* polar orthorhombic (Pca21) ZrO2 with Be on 3.12% of the cation sites and compensating vacancies on 1.56% of the O sites, (111) layer strained biaxially by -2%, random alloy modelled by a single Zr31BeO63 SQS, no domain walls, long axis as 1 and polarization direction as 3, fluorite taken as the nonpolar reference: r2SCAN+rVV10 (remark: not checked against measurements) d33,f along the film normal -3.54 pm/V
* amorphous SiO2 on (010) β-Ga2O3, O atom (bonded to 3 Ga at 1.83 to 1.93 Å; 2.2 Å into the β-Ga2O3 from the interface) in a stack: r2SCAN ΔSCF on HSE06 geometries (remark: atoms' shifts narrowly missed their lab check; one small model of the interface) O 1s core-level shift relative to the mean binding energy inside the β-Ga2O3 0.00 eV
* zinc blende indium arsenide, Si(i), dopant-favourable growth limit, μ_Si − μ_Si(elemental) = 0 eV: r2SCAN+rVV10 with HSE06 band edges + a hydrogenic model with r2SCAN's band mass (remark: a lower state may be missing; not checked against measurements) defect formation energy at the valence band maximum (q = +1) 2.23 eV, defect formation energy at the valence band maximum (q = 0) 2.66 eV
* (112) twin boundary in C54 TiSi2, with a the shortest axis and c the longest: r2SCAN (remark: not checked against measurements) separation energy 3.09 J/m²
* Gd-doped rocksalt GaN with 4.17% of the cation sites substituted, zero pressure, one Ga46Gd2N48 SQS: r2SCAN+rVV10 (remark: not checked against measurements) unit-cell dimension a 4.253 Å
* bare NiSi(010), in the setting Pnma, whose b is the shortest axis, Cl atom (bonded to Si of the surface) of reacted SiCl4 (split into Cl3Si (on Ni and Si) and Cl (on Si)), coverage 0.89 per nm²: r2SCAN+rVV10 (remark: the thin slab distorts; the surface is metastable, as it has a lower form; other products may be lower) Cl–Si bond length to the surface 2.09 Å, height above the topmost non-hydrogen atom of the adsorbate-free surface 2.0 Å
* a-InGaZnO4 obtained at a quenching rate of 270 K ps⁻¹, O atom (neighbours Zn at 1.87 Å (which has 4 O), Zn at 1.93 Å (4 O), In at 2.09 Å (6 O); 2.57 Å from the defect) at interstitial H (charge 0; as H on metal; nearest metals Zn at 1.7 Å, Zn at 1.9 Å, In at 2.7 Å, Ga at 2.9 Å and Ga at 3.1 Å): LAK on r2SCAN geometries (remark: a learned potential made the glass; the structure isn't a minimum in HSE06; this form is never the stable one in HSE06) ¹⁷O a_iso -23.2 MHz, smallest-magnitude principal value of the ¹⁷O hyperfine tensor -3.9 MHz, intermediate-magnitude ¹⁷O A-tensor principal component -4.3 MHz, ¹⁷O HFC tensor principal value of greatest magnitude -61.3 MHz
* free-standing (001) slab of polar orthorhombic (Pca21) ZrO2 with 12 cation layers, c as polar axis, positive polar surface functionalized with OH⁻ and negative one with H⁺, areal density 1 per 27 Å² each: r2SCAN+rVV10 (remark: not checked against measurements) diagonal component of the surface stress tensor along the 5.06 Å cell edge (tension positive) 2.37 N/m, surface stress perpendicular to the 5.06 Å cell edge (tensile positive) -0.06 N/m, shear surface stress along the 5.06 Å cell edge (absolute value) 2.35 N/m
* amorphous MoO3 with 4.1 OH per nm² (a model of molybdenum's native oxide), (ethylcyclopentadienyl)(pyrrolyl)ruthenium adsorbed, 1.46 nm² cell: optB88-vdW//r2SCAN+rVV10 (remark: not checked against measurements; one patch of a glass that a learned potential made) E_ads of the molecule (negative = bound) -1.54 eV
* non-crystalline In-Zn oxide of metal composition In:Zn = 1:5, O atom (bonded to 4 Zn; 3.21 Å from the defect) (the higher in coupling of 2 such) at an O vacancy (charge 0; the missing O was bonded to 4 Zn; nearest metals Zn at 1.7 Å, Zn at 1.9 Å, Zn at 2.1 Å, Zn at 2.8 Å and Zn at 2.9 Å): r2SCAN (remark: such values missed their lab check; a learned potential made the glass; it may ionize in a larger cell) ¹⁷O C_Q 1.58 MHz, EFG asymmetry parameter η 0.35
* gas-phase reaction CH3CH(CH3)CH3 → CH3C(CH2)CH3 + H2: optB88-vdW//PBE0-D3(BJ) (remark: not checked against measurements) ΔrH(298 K) 103.7 kJ/mol
* amorphous In-Ga-Zn oxide (In:Ga:Zn = 2:1:3), O atom (bonded to 2 In and 2 Zn; 3.42 Å from the defect) at an O vacancy holding one H (charge +1; as H on metal; the missing O was bonded to 2 In and 2 Zn; nearest metals In at 1.9 Å, Zn at 1.9 Å, In at 2.4 Å, Zn at 2.4 Å and Zn at 3.7 Å): r2SCAN (remark: not checked against measurements; a learned potential made the glass; without the cell's charged background, about 0.2 eV higher per unit of positive charge; with the core hole its sign may differ) initial-state chemical shift of the O 1s binding energy from its mean in the defect-free film -0.50 eV, O 1s binding energy shift without final-state effects, relative to the same atom in the absence of the defect -0.02 eV
* H-terminated Si(001)-(2×1), reaction H* + H* → H2(g) (recombinative desorption) with one atom from each of two neighbouring top atoms that aren't dimerised (SiH-H and GeH-H), 2.36 nm² supercell: transition-state theory on ωB97M-V//r2SCAN+rVV10 with a CCSD(T) cluster correction (remark: r2SCAN+rVV10 missed its lab check on barriers; a lower path may exist) common logarithm of the reaction rate constant over the barrier (s⁻¹) at T = 400 °C -6.1, common logarithm of the reaction rate constant over the barrier (s⁻¹) at T = 600 °C -1.6, common logarithm of the reaction rate constant over the barrier (s⁻¹) at T = 800 °C 1.2, common logarithm of the reaction rate constant over the barrier (s⁻¹) at T = 1000 °C 3.2
* monoclinic hafnium oxide, N(O), charge 0, spin 1/2, on the O site with 3 Hf at a mean 2.08 Å, about C1 symmetry, nucleus: Hf with 6 O at 2.03 to 2.25 Å and 1 N at 2.18 Å, 2.18 Å from the atom with the most spin: HSE06 (remark: this charge is never the stable one; the isotropic part lacks core polarization) ¹⁷⁷Hf Fermi contact hyperfine interaction -18.7 MHz, axial hyperfine constant b of hafnium-177 with A∥ = a + 2b -0.66 MHz
* C2H4* on Co/Si-terminated CoSi(100): detailed balance with unit sticking on r2SCAN+rVV10//rev-vdW-DF2 (remark: the same calculation in rev-vdW-DF2 missed its lab check on binding energies; the slab's lower magnetic state isn't used) log10 k_des (s⁻¹) at 200 °C 1.4, log10 k_des (s⁻¹) at 300 °C 3.9, log10 k_des (s⁻¹) at 400 °C 5.7
* Al on Ga's site with added F near the interface of amorphous SiO2 on amorphous InGaZnO4 (model 2), 2.3 angstroms inside the InGaZnO4 (amorphous) from interface 1: HSE06 (remark: one site in one model; the passivant doesn't stay bonded at the defect; not checked against measurements) energy change on passivation, atoms exchanged with F2 molecules, Fermi level at midgap of amorphous InGaZnO4 (negative if exothermic) -1.77 eV, E_reaction (passivation by HF, −1/2 H2) at EF = E_midgap of a-InGaZnO4, negative for exothermic 1.13 eV
* amorphous 4:2:3 indium-gallium-zinc oxide, Ga atom (neighbours O at 1.81, 1.83, 1.84 and 1.90 Å; nearest metal Zn at 3.05 Å), quenched structure 1, no defects: LAK ΔSCF on r2SCAN geometries (remark: not checked against measurements; a learned potential made the glass) Ga 2p core-level binding energy shift relative to the Ga average in the defect-free film -0.34 eV
* zinc- and silicon-codoped wurtzite AlN, with 16.7% and 16.7% of cation sites occupied, respectively, (0001) film, εxx = εyy = 0%, single SQS cell (Al32Zn8Si8N48), single ferroelectric domain: r2SCAN+rVV10 piezoelectric tensor component e33 at fixed internal coordinates -0.56 C m⁻², internal-relaxation part of the piezoelectric stress coefficient e33 1.75 C m⁻², clamped-ion elastic stiffness constant c33 492 GPa
* clean (100) surface of TiN, tricarbonyl(1,3-cyclohexadiene)ruthenium adsorbed on a full inhibitor layer of acetylacetone (enol) (bound by Hacac → C5H7O2* + ½ H2; 3.4 per nm²), less one molecule per cell,, surface cell area 1.78 nm²: rev-vdW-DF2//r2SCAN+rVV10 (remark: not checked against measurements; its electronic state is in doubt) E_ads of the molecule (negative = bound) -0.37 eV
* Ga dangling bond with two As and one O back-bond near the Al2O3/Ga-terminated GaAs(001) interface, 0.8 Å into the GaAs from interface 1, the upper cation-terminated (001) face of GaAs against Al2O3, total charge 0, reaction: Ga-H + HF → Ga-F + H2: HISS (remark: one path at one site in one model; the start was held apart, and is no minimum; the products have a lower arrangement; not checked against measurements) reaction energy, ΔE -1.19 eV
* gaseous Ta(NEt)(OtBu)3: PBE0-D3(BJ) molecular dipole moment 1.08 D, highest occupied molecular orbital eigenvalue, ε_HOMO -6.73 eV, calculated energy difference between the LUMO and the HOMO 6.44 eV, zero-point vibrational energy 1176.0 kJ/mol, entropy at 298 K and standard pressure 733 J/(mol K), harmonic wavenumber of the most intense infrared absorption 1021 cm^-1
* amorphous WO3 slab with a surface OH density of 4.1 per nm², modeling the native oxide on tungsten, reaction Ru(tmm)(CO)3 → Ru(tmm)(CO)2* + CO (Ru(tmm)(CO)3 = tricarbonyl(trimethylenemethane)ruthenium) at a full inhibitor layer of (dimethylamino)trimethylsilane (bound by SiMe3(NMe2) + H* → SiC3H9* + C2H7N; 2.7 per nm²), less one molecule per cell,, surface cell area 1.46 nm², p = 10 Pa: transition-state theory on optB88-vdW//r2SCAN+rVV10 (remark: not checked against measurements; an unconfirmed saddle; one patch of a glass that a learned potential made; with estimated vibrations) log10 of the net rate per site in s⁻¹ at 150 °C, ignoring competing reactions -8.8, log10 of the net rate per site in s⁻¹ at 250 °C, ignoring competing reactions -7.1, log10 of the net rate per site in s⁻¹ at 350 °C, ignoring competing reactions -5.9
* gaseous MoO(OMe), name: methoxooxomolybdenum: binary-encounter-Bethe (BEB) theory on Hartree-Fock orbitals with an ωB97M-V threshold (remark: not checked against measurements; Hartree-Fock's electronic state may differ from DFT's) total ionization cross section at an incident electron energy of 50 eV 9.11 Å², total ionization cross section at an incident electron energy of 70 eV 9.91 Å², total ionization cross section at an incident electron energy of 100 eV 9.93 Å², total ionization cross section at an incident electron energy of 200 eV 8.29 Å², total ionization cross section at an incident electron energy of 500 eV 5.07 Å², total ionization cross section at an incident electron energy of 1000 eV 3.13 Å²
* Al(111) (clean surface), surface Al atom (bonded to 9 Al, and to C of the adsorbate; 0.1 Å above the adsorbate-free surface's top heavy atom) beside the adsorbed product of the step Mo(CO)6 → Mo(CO)5* + CO*, 0.91 nm⁻² coverage: r2SCAN+rVV10 (remark: the product may have lower forms) d_min(Al–Al) 2.81 Å, longest Al–Al bond length 2.90 Å, Al(surface)-C(adsorbate) bond distance 2.02 Å
* c-[CH(O)CH2CH2CHCHCH]* + O* → c-[CH(O)CH2CHCHCHCH]* + OH* on Ru(10-15): rev-vdW-DF2 (remark: this method missed its lab check) transition-state energy relative to the separately adsorbed reactants 1.39 eV
* (0001)-oriented β-Si3N4 covered by NH2 and NH species at respective areal densities of 6.0 and 6.0 per nm², etch step (*N)2(*NH)Si(OH) + HF(g) → (*N)2SiF(OH)···*NH2 (HF adding across the Si-N back bond (to *NH)), cell area 1.50 nm²: r2SCAN+rVV10 new Si-F bond length in the product 1.77 Å, new N-H bond length in the product 1.04 Å
* gas-phase reaction WF4 + H2 → WHF3 + HF: ωB97M-V//PBE0-D3(BJ) (remark: not checked against measurements) ΔH_rxn at 298 K 108.1 kJ/mol, ΔG_rxn at 298 K and 1 bar 93 kJ/mol, ΔG_rxn at 500 K and 1 bar 83 kJ/mol, ΔG_rxn at 700 K and 1 bar 73 kJ/mol
* gaseous Bi(OH)3, name: trihydroxobismuth: ωB97M-V without VV10//ωB97X-D3(BJ) (remark: not checked against measurements) static electronic polarizability (αxx + αyy + αzz)/3 8.19 Å3
* 4H-SiC (000-1) surface with all dangling bonds capped by H, reaction H(g) + H* → H2(g) (abstraction by a radical) at a surface C atom, 0.98 nm² supercell: r2SCAN+rVV10 Bader partial charge of the reacting carbon atom at the transition state -2.26 e
* reaction SnCl2(NH2)(g) → SnCl(NH2)(g) + Cl(g): B2GP-PLYP-D3(BJ)//ωB97X-D3(BJ) (remark: not checked against measurements) dissociation energy at 0 K 1.83 eV
* I atom transfer from adsorbed SiH2I to the Si-terminated TaSi2(10-12) surface, leaving SiH2*: RPBE//rev-vdW-DF2 (remark: not checked against measurements; the surface itself rearranges) surface reaction energy ΔE, each adsorbate in its own cell -0.42 eV
* Rh monomer on bare MgO(100): transition-state theory on HSE06//r2SCAN+rVV10 with r2SCAN+rVV10's prefactor (remark: the same calculation in r2SCAN+rVV10 missed its lab check on barriers; only a scale, as the barrier is under 3 kT) single-path hopping rate in the most favourable direction at 250 °C 4.5e+10 s⁻¹, single-path hopping rate in the most favourable direction at 400 °C 8.5e+10 s⁻¹